* NaScV2O7 in C2: r2SCAN meta-GGA splitting of the top two valence bands 0.00 eV